Computed values

Calculations on Im-3m Ra(111) on C2/c SrSiO3(10-1) with r²SCAN+rVV10 (remark: this method failed a lab check: work of separation) yield a work of separation of 0.79 J/m².

With hybrid DFT (HSE06), we obtain for the Si(110) (Fd3̄m)/Si₃Ge(112) (P4̄m2) [diamond structure (110)] heterointerface (remark: not checked against measurements) a valence offset (film less substrate) of -0.26 eV and a conduction offset (film less substrate) of 0.03 eV. When the interface of Si with Si0.75Ge0.25 is measured, the conduction band offset is 0 eV (in size, film, strained, on unstrained Si (y = 0), error 60 meV, in situ x-ray photoemission). When the interface of Si0.75Ge0.25 with Si is measured, the valence band offset is 0.13 eV (Si0.75Ge0.25's edge is the higher).

With r²SCAN+rVV10, we obtain for SrF₂(111) (Fm3̄m)/Ir(111) (Fm3̄m) (remark: an idealized interface; this method failed its lab check) an inverse interface capacitance with relaxed ions of -0.6 m²/F and an added equivalent oxide thickness with relaxed ions of -0.2 Å.

With r²SCAN with HSE06 band edges, we obtain for a NbAu₂/α-Ga₂O₃(112̄0) stack (remark: this method failed its lab check) an electron barrier of 1.01 eV and a hole barrier of 3.62 eV.

Calculations on the polar orthorhombic hafnia-structured ZrO₂(210)/Ga(010) interface with r²SCAN+rVV10 (remark: this method failed a lab check: a work of adhesion's change between two substrates) yield a work of separation of 0.90 J/m², a work of adhesion (at most twice the metal's surface energy) of 0.90 J/m² and a contact angle of 109 degrees.

Calculations on ZnO (P63mc) with hybrid DFT (HSE06) yield a calculated band gap with spin-orbit coupling of 2.54 eV. In the lab, ZnO (hexagonal) shows a band gap of 3.3 eV (4 K, direct).

With r²SCAN+rVV10, we obtain for HoMg(110) (Pm3̄m)/MgB₂(101̄1) (P6/mmm) a work of separation of 2.52 J/m², a shortest distance across of 2.36 Å and a contact potential of 0.12 eV.

With r²SCAN+rVV10, we obtain for Pm-3m VRh3(110) on P21/c La2Si2O7(011) a shortest distance across of 1.90 Å and an interface dipole of 3.01 eV.